Simulation summary

When Lu3CP [Cmcm] is calculated with r2SCAN+SOC, the atomic volume is 19 Å³/atom.

We ran MACE-MPA-0 (machine-learned potential) on CoCuIn [I4mm] (at 12 GPa) and found that its atomic volume is 13 Å³/atom.

We ran HSE06+D3 on CS2 [R-3c] (at 1 GPa) and found that its atomic volume is 25 Å³/atom.

When antifluorite Mg2Ge ((111)-plane biaxial strain: +2%) is calculated with SCAN, the atomic volume is 22 Å³/atom.

We ran LAK on Sn7Si [P-4m2] and found that its atomic volume is 35 Å³/atom.

We ran DFT (PBEsol) on SnFe10Si [C2/m] and found that its atomic volume is 11 Å³/atom.

When Ni2Ru2MoTaSi6 [Cm] (+3% [001] uniaxial strain) is calculated with DFT (r2SCAN), the atomic volume is 15 Å³/atom.

When AlRh6Zr [P4/mmm] ((001)-plane biaxial strain: +1%) is calculated with DFT (r2SCAN), the atomic volume is 15 Å³/atom.